{"compound": "LaAu2", "space_group": "P6/mmm", "method": "DFT-r2SCAN", "ω_p [eV]": 4.97, "root-mean-square Fermi velocity [×10⁵ m/s]": 5.69, "ρλ [×10⁻¹⁶ Ω m²]": 12.3, "ħω_p,min [eV]": 4.23, "largest principal plasma frequency [eV]": 5.30, "resistivity scaling figure of merit ρλ for the best axis [×10⁻¹⁶ Ω m²]": 10.9}
{"compound": "Sr4CdZn", "space_group": "P4/mmm", "method": "DFT-r2SCAN", "atomic volume [Å³/atom]": 39.0}
{"compound": "CoRhAl2", "space_group": "P4/mmm", "method": "DFT-r2SCAN", "reflectance at a wavelength of 450 nm [%]": 48, "reflectance at a wavelength of 550 nm [%]": 51, "reflectance at a wavelength of 633 nm [%]": 51, "reflectance at a wavelength of 650 nm [%]": 51}
{"compound": "Ca2YRh4Sb3", "space_group": "P-4m2", "method": "DFT-r2SCAN", "Fermi-level DOS including spin-orbit effects [per eV per atom]": 0.44}